First-principles data

- amorphous indium zinc oxide with an atomic In:Zn ratio of 5:1, In atom (with a share of the trapped electrons; neighbours O at 2.19, 2.24, 2.40 and 2.50 Å; nearest metal Zn at 2.62 Å; 1.8 Å from the defect) at an O vacancy with one H 2.8 Å away (charge -1; as H on metal; the missing O was bonded to 2 In and 1 Zn; the metals nearest to the vacant site are In at 1.8 Å, Zn at 1.9 Å, In at 2.5 Å, Zn at 2.7 Å and In at 3.6 Å): LAK on r2SCAN geometries (remark: such values missed their lab check, which had only other elements; a learned potential made the glass; it may ionize in a larger cell; metals trap two of the electrons, and in HSE06 such forms are almost never as stable as charge +1; the sign means little, as η is near 1) ¹¹⁵In nuclear quadrupole coupling constant (C_Q) 227 MHz, quadrupolar asymmetry parameter ηQ 0.93
- amorphous indium gallium oxide with an atomic In:Ga ratio of 3:1, In atom (bonded to 5 O; to 6 O without the defect; 3.32 Å from the defect) at interstitial H (charge -1; as a hydroxyl; nearest metals Ga at 2.3 Å, In at 2.6 Å, In at 2.8 Å, Ga at 3.0 Å and In at 3.3 Å): LAK on r2SCAN geometries (remark: such values missed their lab check, which had only other elements; a learned potential made the glass; the structure isn't a minimum in HSE06; it may ionize in a larger cell; metals trap two of the electrons, and in HSE06 such forms are almost never as stable as charge +1; includes a lasting rearrangement of the glass) ¹¹⁵In nuclear quadrupole coupling constant (C_Q) 292 MHz
- amorphous In-Ga-Zn oxide (In:Ga:Zn = 3:2:1), In atom (bonded to 6 O at 2.07 to 2.43 Å), defect-free, quenched sample 8: r2SCAN with semicore states (remark: such values missed their lab check, which had only other elements; a learned potential made the glass) ¹¹⁵In nuclear quadrupole coupling constant (C_Q) 209 MHz
- amorphous In-Ga-Zn oxide (In:Ga:Zn = 2:1:2), In atom (bonded to 5 O; 3.74 Å from the defect) at an O vacancy with one H 2.3 Å away (charge -1; as H on metal; the missing O was bonded to 2 In and 1 Zn; the metals nearest to the vacant site are In at 1.6 Å, In at 1.8 Å, Zn at 2.3 Å, Zn at 2.8 Å and Zn at 3.3 Å): LAK on r2SCAN geometries (remark: such values missed their lab check, which had only other elements; a learned potential made the glass; metals trap two of the electrons, and in HSE06 such forms are almost never as stable as charge +1) ¹¹⁵In nuclear quadrupole coupling constant (C_Q) -317 MHz
- amorphous oxide with a metal composition of In:Ga:Zn = 2:1:1, In atom (bonded to 6 O; 3.60 Å from the defect) at an O vacancy (charge +2; the missing O was bonded to 1 In and 2 Ga; nearest metals Ga at 1.7 Å, Ga at 2.2 Å, In at 2.3 Å, Zn at 3.1 Å and In at 3.3 Å): LAK on r2SCAN geometries (remark: such values missed their lab check, which had only other elements; a learned potential made the glass; includes a lasting rearrangement of the glass) ¹¹⁵In nuclear quadrupole coupling constant (C_Q) -169 MHz
- amorphous indium gallium oxide with an atomic In:Ga ratio of 2:1, In atom (bonded to 6 O; 3.49 Å from the defect) at interstitial H (charge -1; as a hydroxyl; nearest metals Ga at 2.3 Å, In at 2.4 Å, In at 2.5 Å, In at 2.7 Å and In at 2.8 Å): HSE06 on r2SCAN geometries (remark: such values missed their lab check, which had only other elements; a learned potential made the glass; it may ionize in a larger cell; metals trap two of the electrons, and in HSE06 such forms are almost never as stable as charge +1) ¹¹⁵In nuclear quadrupole coupling constant (C_Q) -215 MHz
- amorphous indium gallium oxide with an atomic In:Ga ratio of 1:2, In atom (bonded to 6 O; to 7 O without the defect; 2.38 Å from the defect) at an O vacancy (charge +2; the missing O was bonded to 2 In and 2 Ga; nearest metals Ga at 2.3 Å, In at 2.4 Å, Ga at 2.4 Å, In at 2.4 Å and Ga at 3.3 Å): r²SCAN (remark: such values missed their lab check, which had only other elements; a learned potential made the glass) ¹¹⁵In nuclear quadrupole coupling constant (C_Q) 125 MHz, quadrupolar asymmetry parameter ηQ 0.43
- amorphous indium zinc oxide with an atomic In:Zn ratio of 2:1, In atom (bonded to 5 O; 3.56 Å from the defect) at interstitial H (charge +1; as a hydroxyl; nearest metals In at 2.6 Å, In at 2.6 Å, In at 2.6 Å, In at 2.7 Å and Zn at 2.8 Å): HSE06 on r2SCAN geometries (remark: such values missed their lab check, which had only other elements; a learned potential made the glass; includes a lasting rearrangement of the glass) ¹¹⁵In nuclear quadrupole coupling constant (C_Q) 180 MHz
- amorphous oxide with a metal composition of In:Ga:Zn = 4:1:1, In atom (bonded to 5 O; 3.93 Å from the defect) at interstitial H (charge -1; as a hydroxyl; nearest metals In at 2.5 Å, In at 2.5 Å, Zn at 2.5 Å, In at 2.8 Å and In at 3.0 Å): HSE06 on r2SCAN geometries (remark: such values missed their lab check, which had only other elements; a learned potential made the glass; metals trap two of the electrons, and in HSE06 such forms are almost never as stable as charge +1; includes a lasting rearrangement of the glass) ¹¹⁵In nuclear quadrupole coupling constant (C_Q) -239 MHz
- amorphous oxide with a metal composition of In:Ga:Zn = 2:3:1, In atom (bonded to 5 O; 3.42 Å from the defect) at an O vacancy with one H 2.5 Å away (charge -1; as H on metal; the missing O was bonded to 2 Ga and 1 Zn; the metals nearest to the vacant site are Ga at 1.4 Å, Zn at 1.6 Å, Ga at 2.9 Å, Ga at 3.4 Å and Zn at 3.4 Å): r²SCAN (remark: such values missed their lab check, which had only other elements; a learned potential made the glass; metals trap two of the electrons, and in HSE06 such forms are almost never as stable as charge +1) ¹¹⁵In nuclear quadrupole coupling constant (C_Q) -388 MHz, quadrupolar asymmetry parameter ηQ 0.87
- amorphous In-Zn oxide (In:Zn = 1:3), In atom (with a share of the trapped electrons; neighbours O at 2.19, 2.22, 2.29 and 2.38 Å; nearest metal Zn at 2.82 Å; 2.88 Å from the defect) at interstitial H (charge -1; as a hydroxyl; nearest metals Zn at 2.4 Å, Zn at 2.7 Å, Zn at 2.7 Å, In at 2.8 Å and In at 2.9 Å): r²SCAN (remark: such values missed their lab check, which had only other elements; a learned potential made the glass; it may ionize in a larger cell; metals trap two of the electrons, and in HSE06 such forms are almost never as stable as charge +1; includes a lasting rearrangement of the glass; the sign means little, as η is near 1) ¹¹⁵In nuclear quadrupole coupling constant (C_Q) 124 MHz, quadrupolar asymmetry parameter ηQ 0.79
- amorphous oxide with a metal composition of In:Ga:Zn = 3:1:1, In atom (bonded to 4 O; to 5 O without the defect; 2.49 Å from the defect) at interstitial H (charge +1; as a hydroxyl; nearest metals In at 2.5 Å, Ga at 2.6 Å, Zn at 2.6 Å, In at 2.6 Å and In at 2.7 Å): HSE06 on r2SCAN geometries (remark: such values missed their lab check, which had only other elements; a learned potential made the glass) ¹¹⁵In nuclear quadrupole coupling constant (C_Q) -350 MHz
- amorphous indium zinc oxide with an atomic In:Zn ratio of 1:2, In atom (bonded to 6 O; 2.23 Å from the defect) at an O vacancy with two H 4.3 Å away (charge 0; as two H on metals; the missing O was bonded to 4 In; the metals nearest to the vacant site are In at 2.2 Å, In at 2.7 Å, In at 2.7 Å, In at 2.9 Å and Zn at 3.0 Å): r²SCAN (remark: such values missed their lab check, which had only other elements; a learned potential made the glass; includes a lasting rearrangement of the glass) ¹¹⁵In nuclear quadrupole coupling constant (C_Q) -145 MHz, quadrupolar asymmetry parameter ηQ 0.76
- amorphous oxide with a metal composition of In:Ga:Zn = 1:4:1, In atom (bonded to 7 O; to 6 O without the defect; 2.78 Å from the defect) at interstitial H (charge +1; as a hydroxyl; nearest metals Zn at 2.4 Å, In at 2.7 Å, In at 2.8 Å, Zn at 2.9 Å and Ga at 3.2 Å): HSE06 on r2SCAN geometries (remark: such values missed their lab check, which had only other elements; a learned potential made the glass) ¹¹⁵In nuclear quadrupole coupling constant (C_Q) -326 MHz
- non-crystalline InGaZnO4, In atom (bonded to 5 O and 1 H; to 6 O without the defect; 2.25 Å from the defect) at an O vacancy with one H 3.4 Å away (charge -1; as H on metal; the missing O was bonded to 3 In and 1 Ga; the metals nearest to the vacant site are Ga at 1.5 Å, Zn at 1.9 Å, Ga at 2.2 Å, Zn at 3.2 Å and Ga at 3.3 Å): r²SCAN (remark: such values missed their lab check, which had only other elements; a learned potential made the glass; metals trap two of the electrons, and in HSE06 such forms are almost never as stable as charge +1) ¹¹⁵In nuclear quadrupole coupling constant (C_Q) 85 MHz, quadrupolar asymmetry parameter ηQ 0.54
- non-crystalline In2O3, In atom (bonded to 6 O at 2.13 to 2.45 Å), defect-free, quenched sample 7: r2SCAN with semicore states (remark: such values missed their lab check, which had only other elements; a learned potential made the glass) ¹¹⁵In nuclear quadrupole coupling constant (C_Q) -179 MHz
- amorphous oxide with a metal composition of In:Ga:Zn = 2:1:3, In atom (neighbours O at 2.10, 2.12, 2.20 and 2.28 Å; H at 1.79 Å; nearest metal Ga at 3.15 Å; 1.79 Å from the defect) at an O vacancy holding one H (charge -1; as H on metal; the missing O was bonded to 2 In and 2 Zn; nearest metals Zn at 1.7 Å, In at 1.8 Å, Zn at 2.0 Å, In at 2.4 Å and In at 3.5 Å): LAK on r2SCAN geometries (remark: such values missed their lab check, which had only other elements; a learned potential made the glass; it may ionize in a larger cell; metals trap two of the electrons, and in HSE06 such forms are almost never as stable as charge +1) ¹¹⁵In nuclear quadrupole coupling constant (C_Q) -150 MHz, quadrupolar asymmetry parameter ηQ 0.39
- amorphous In-Ga oxide (In:Ga = 1:1), In atom (bonded to 5 O; to 6 O without the defect; 3.91 Å from the defect) at interstitial H (charge +1; as a hydroxyl; nearest metals In at 2.5 Å, In at 2.6 Å, In at 2.7 Å, Ga at 2.8 Å and Ga at 2.8 Å): HSE06 on r2SCAN geometries (remark: such values missed their lab check, which had only other elements; a learned potential made the glass; includes a lasting rearrangement of the glass) ¹¹⁵In nuclear quadrupole coupling constant (C_Q) 329 MHz
- amorphous oxide with a metal composition of In:Ga:Zn = 1:3:6, In atom (bonded to 4 O; 3.65 Å from the defect) at an O vacancy with one H 4.0 Å away (charge -1; as H on metal; the missing O was bonded to 2 Ga and 2 Zn; the metals nearest to the vacant site are Ga at 1.3 Å, Zn at 1.8 Å, Zn at 2.0 Å, Zn at 3.1 Å and Ga at 3.6 Å): LAK on r2SCAN geometries (remark: such values missed their lab check, which had only other elements; a learned potential made the glass; metals trap two of the electrons, and in HSE06 such forms are almost never as stable as charge +1; includes a lasting rearrangement of the glass) ¹¹⁵In nuclear quadrupole coupling constant (C_Q) -222 MHz
- amorphous oxide with a metal composition of In:Ga:Zn = 5:1:3, In atom (bonded to 5 O at 2.08 to 2.21 Å), defect-free, quenched sample 6: r2SCAN with semicore states (remark: such values missed their lab check, which had only other elements; a learned potential made the glass) ¹¹⁵In nuclear quadrupole coupling constant (C_Q) 321 MHz
- amorphous indium zinc oxide with an atomic In:Zn ratio of 1:5, In atom (bonded to 5 O; 3.04 Å from the defect) at interstitial H (charge -1; as a hydroxyl; nearest metals Zn at 2.4 Å, Zn at 2.4 Å, Zn at 2.7 Å, Zn at 2.7 Å and Zn at 3.0 Å): HSE06 on r2SCAN geometries (remark: such values missed their lab check, which had only other elements; a learned potential made the glass; it may ionize in a larger cell; metals trap two of the electrons, and in HSE06 such forms are almost never as stable as charge +1; includes a lasting rearrangement of the glass) ¹¹⁵In nuclear quadrupole coupling constant (C_Q) -183 MHz
- amorphous In-Ga-Zn oxide (In:Ga:Zn = 5:1:6), In atom (bonded to 6 O; to 5 O without the defect; 2.97 Å from the defect) at an O vacancy (charge +2; the missing O was bonded to 3 In; nearest metals In at 2.1 Å, In at 2.3 Å, In at 2.4 Å, In at 3.0 Å and In at 3.2 Å): r²SCAN (remark: such values missed their lab check, which had only other elements; a learned potential made the glass) ¹¹⁵In nuclear quadrupole coupling constant (C_Q) -328 MHz, quadrupolar asymmetry parameter ηQ 0.71